Calculated properties

Crystal	Symmetry	Case	Functional	Remark	Result
zinc-blende ZnS(110), with one H2S for each top Zn, a third of them split into SH and H	-	band of the torsion of SH bonded to Zn (mixed with the torsion of SH2 bonded to Zn; the lower in wavenumber of 2 such; one mode per cell), 1.2 nm² cell	rev-vdW-DF2	-	ω$_{harm}$ 427 cm-1
diamond cubic Si	Fd-3m	C on Si's site next to S on Si's site, charge 0, C3v symmetry, local vibrational mode: the only one, 2-fold degenerate	RPBE at r2SCAN's lattice	-	harmonic wavenumber for a supercell of 64 lattice sites with single-k-point sampling 788 cm-1
β-Si$_{3}$N$_{4}$	-	oxygen in an interstitial position next to oxygen in an interstitial position, charge -2, C1 symmetry, local vibrational mode: the only one found about its light atoms, an asymmetric N-N-Si stretch	PBEsol at r2SCAN's lattice	the defect has a further local mode, which wasn't calculated; may lie within the host's longitudinal optical band	harmonic vibrational wavenumber 1161 cm-1
bixbyite In$_{2}$O$_{3}$	Ia-3	carbon substitutional on oxygen next to an aluminum substitutional on indium, charge +2, C1 symmetry, local vibrational mode: the 3rd highest of 7	HSE06 at r2SCAN's lattice	its lab check passed, but had no case like this; the structure may be metastable in r2SCAN	harmonic vibrational wavenumber 824 cm-1
OH-terminated α-Al$_{2}$O$_{3}$(0001) with 15.3 bridging OH nm⁻²	-	band of the O-H stretch of hydrogen-bonded OH bonded to two Al (the lower in wavenumber of 2 such; one mode per cell) at the reacting site after the step O-H* + MoCl5 → O-MoCl4* + HCl, 1.4 nm² cell	GGA-PBEsol	such values missed their lab check in r2SCAN+rVV10; the product may have lower forms	ω$_{harm}$ 3386 cm-1
monoclinic ZrO2	P21/c	C on O's site next to C on O's site, charge 0, at a 4-fold site of O and a 3-fold site of O, C1 symmetry, local vibrational mode: the only one, mainly a stretch of C-C	r²SCAN	its lab check passed, but had no case like this	harmonic vibrational wavenumber 1364 cm-1; harmonic frequency with both ¹²C atoms of the defect replaced by ¹³C 1310 cm-1
α-cristobalite SiO2(101) with 4.9 single silanols per nm²	-	band of the O-H stretch of hydrogen-bonded OH bonded to Si (one mode per cell) at the reacting site after the step O-HfCl3* + N2H4 → O-HfCl2(NHNH2)* + HCl (earlier: HfCl4 binds at O-H and loses Cl as HCl), 1.6 nm² cell	r2SCAN+rVV10	such values missed their lab check in r2SCAN+rVV10; the product may have lower forms	ω$_{harm}$ 3273 cm-1; harmonic wavenumber with deuterium substituted for hydrogen 2389 cm-1
polar orthorhombic HfO$_{2}$	Pca2$_{1}$	hydrogen in an interstitial position, charge -1, C1 symmetry, local vibrational mode: the 2nd highest of 3	r²SCAN	-	harmonic vibrational wavenumber 1337 cm-1; harmonic wavenumber for a supercell of 96 lattice sites with single-k-point sampling 1359 cm-1; harmonic vibrational frequency of the deuterated defect (H → D) 967 cm-1
clean AlN(10-10)	-	band of the rock of NH2 bonded to Al and N (mixed with the twist of NH2 bonded to Al and N; one mode per cell) at the reacting site after the step N2H4(g) → N2H3* + H* (at two bonded surface atoms (bare Al and bare N)), 1.2 nm² cell	GGA-PBEsol	the product may have lower forms	ω$_{harm}$ 749 cm-1
Ge	-	hydrogen in an interstitial position, at the measured lattice, charge -1, C3v symmetry, local vibrational mode: the 2nd highest of 2, a bend or wag of H across its bond to Ge, 2-fold degenerate	HSE	the cell may be too small	harmonic wavenumber for a supercell of 64 lattice sites with single-k-point sampling 819 cm-1
gaseous SnH2F⁺	-	singlet, cation of: fluorodihydridotin	ωB97X-D3(BJ)	-	harmonic frequency 1 of 6 (lowest to highest) 471 cm-1; harmonic frequency 2 of 6 (lowest to highest) 603 cm-1; harmonic frequency 3 of 6 (lowest to highest) 632 cm-1; harmonic frequency 4 of 6 (lowest to highest) 723 cm-1; harmonic frequency 5 of 6 (lowest to highest) 2069 cm-1; harmonic frequency 6 of 6 (lowest to highest) 2123 cm-1
zinc-blende GaP	F-43m	Zn on Ga's site next to interstitial H, charge 0, C3v symmetry, local vibrational mode: the highest of 4, mainly a stretch of P-H	RPBE at r2SCAN's lattice	-	harmonic wavenumber for a supercell of 64 lattice sites with single-k-point sampling 2420 cm-1
OH-terminated wurtzite ZnO(0001) (5.6 bridging OH nm⁻²)	-	gain peak (mostly the O-H stretch of OH bonded to three Zn) in the infrared difference spectrum (after less before, reacting groups only, field normal to the surface, 20 cm-1 line width) of the step O-H* + SiMe3(NMe2) → O-SiMe3* + HNMe2, 1.1 nm² cell	r2SCAN+rVV10	such values missed their lab check in r2SCAN+rVV10; the slab has an unscreened polarization field; the product may have lower forms	ω$_{harm}$ 3810 cm-1
h-BN	P6$_{3}$/mmc	hydrogen in an interstitial position next to boron on the nitrogen site, at the measured lattice, charge +1, Cs symmetry, local vibrational mode: the highest of 2, mainly a stretch of B-H	r²SCAN	-	harmonic vibrational wavenumber 2118 cm-1; harmonic wavenumber for a supercell of 96 lattice sites with single-k-point sampling 2138 cm-1; harmonic vibrational frequency of the deuterated defect (H → D) 1583 cm-1; harmonic wavenumber ν̃ after ¹¹B → ¹⁰B isotope substitution of the defect boron atom 2126 cm-1
gaseous ZrCl2Br	-	name: bromodichlorozirconium	ωB97X-D3(BJ)	-	harmonic frequency 1 of 6 (lowest to highest) 54 cm-1; harmonic frequency 2 of 6 (lowest to highest) 72 cm-1; harmonic frequency 3 of 6 (lowest to highest) 85 cm-1; harmonic frequency 4 of 6 (lowest to highest) 287 cm-1; harmonic frequency 5 of 6 (lowest to highest) 405 cm-1; harmonic frequency 6 of 6 (lowest to highest) 433 cm-1
ZnGaInO$_{4}$	P2/m	hydrogen in an interstitial position next to a magnesium substitutional on zinc, Ga and Zn ordered in rows, charge +1, C1 symmetry, local vibrational mode: the 2nd highest of 3, a bend or wag of H across its bond to O	r²SCAN	-	harmonic vibrational wavenumber 877 cm-1; harmonic vibrational frequency with ¹⁸O substituted for ¹⁶O at an O site 0.97 Å from the defect H atom 874 cm-1